First-principles data

Crystal; Space group; Case; Functional; Result
As₄Te₃; R3̄m; -; M06-SX; density of states within about 0.2 eV of the Fermi level 0.057 states/eV per atom
PdAgSn6; P-1; on the lattice of PdNiSn6; SOGGA; density of states within about 0.2 eV of the Fermi level 0.442 states/eV per atom
Cd2ZnSb2; P3m1; on the lattice of Mg2ZnSb2; optB88-vdW; density of states within about 0.2 eV of the Fermi level 0.312 states/eV per atom
NiFeCo₂S₆; R3; +1.5% [0001] uniaxial strain; LDA; density of states within about 0.2 eV of the Fermi level 0.444 states/eV per atom
TaHf₂S₅Te; P3m1; +1.6% (0001) biaxial strain; LDA; density of states within about 0.2 eV of the Fermi level 0.398 states/eV per atom
GaNi₇As₂; I4/mmm; +2% (001) biaxial strain; HSE06; density of states within about 0.2 eV of the Fermi level 0.277 states/eV per atom
niobium dioxide (NbO₂); Fmm2; -; LAK; "density of states within about 0.2 eV of the Fermi level 0.454 states/eV per atom; mean Fermi velocity 2.926 10⁵ m/s"
Mn₂LaGeSi; I4mm; +1% (001) biaxial strain; WC; "density of states within about 0.2 eV of the Fermi level 0.623 states/eV per atom; spin polarisation near the Fermi level -13.06 %; largest spin moment on one atom 1.841 μB; magnetocrystalline anisotropy (positive for an easy axis) 0.376 meV/atom; magnetocrystalline anisotropy per volume (positive for an easy axis) 3.520 MJ/m³; orbital moment of the most magnetic element 0.045 μB"
Zr2CoNi; Amm2; -2% uniaxial strain along [001]; TPSS; "density of states within about 0.2 eV of the Fermi level 0.850 states/eV per atom; mean Fermi velocity 3.019 10⁵ m/s"
Ga₅AlCu₂La₂; Amm2; -1.2% [001] uniaxial strain; r²SCAN+D3(BJ)-ATM; "density of states within about 0.2 eV of the Fermi level 0.338 states/eV per atom; energy relative to the unstrained cell 0.820 meV/atom; uniaxial stress, positive in tension -1.131 GPa"
BaSrTiRuO6; F-43m; +3% uniaxial strain along [111]; PBEsol; "density of states within about 0.2 eV of the Fermi level 0.279 states/eV per atom; spin polarisation near the Fermi level -53.78 %; largest spin moment on one atom 1.139 μB; energy relative to the unstrained cell 8.184 meV/atom; uniaxial stress, positive in tension 7.167 GPa"
MoTiS₃Se; R3m; -; r²SCAN+D3(BJ); "density of states within about 0.2 eV of the Fermi level 0.353 states/eV per atom; shear modulus (Hill average) 31.20 GPa; Young's modulus (Hill average) 78.05 GPa; elastic constant C11 185.0 GPa; elastic constant C12 57.86 GPa; elastic constant C13 12.44 GPa"